Computed values

r2SCAN on PBEsol geometries predicts that Zr3Al in the amorphous state (melt-quenched) (remark: a learned potential made the glass) has an approximate fraction of the projected DOS at the Fermi energy on Zr atoms of 97 % and an approximate fraction of the projected DOS at the Fermi energy on Al atoms of 3 %. r2SCAN on PBEsol geometries predicts that randomly placed Cu atoms on Si sites in NiSi2 (Fm-3m) (2.9 per 100 lattice sites, or 4% of the Si sites) has an approximate relative contribution of nickel to the PDOS at EF of 66 %, an approximate relative contribution of silicon to the PDOS at EF of 32 % and an approximate relative contribution of copper to the PDOS at EF of 2 %. r2SCAN on PBEsol geometries predicts that randomly distributed As_Al substitutional defects in aluminium (Al) (Fm-3m) (2.9 per 100 lattice sites) has an approximate relative contribution of aluminum to the PDOS at EF of 94 % and an approximate relative contribution of arsenic to the PDOS at EF of 6 %. r2SCAN on PBEsol geometries gives randomly distributed Mg_Mo substitutional defects in molybdenum (Mo) (Im-3m) (3.0 per 100 lattice sites) an approximate relative contribution of molybdenum to the PDOS at EF of 100 % and an approximate relative contribution of magnesium to the PDOS at EF of 0.0 %. r2SCAN on PBEsol geometries gives randomly distributed Ru_Hf substitutional defects in hafnium(III) nitride (HfN) (Fm-3m) (2.9 per 100 lattice sites, or 6% of the Hf sites) (remark: many defects may have changed form on relaxing) an approximate relative contribution of hafnium to the PDOS at EF of 72 %, an approximate relative contribution of nitrogen to the PDOS at EF of 17 % and an approximate relative contribution of ruthenium to the PDOS at EF of 11 %.